DFT results

LDA predicts that Mg$_4$ZnCdO$_6$ (C2/m) has a ΔE$_{mix}$ vs. P$\bar{3}$m1 Mg$_2$CdO$_3$ and P$\bar{3}$m1 Mg$_2$ZnO$_3$ of 20.30 meV per atom.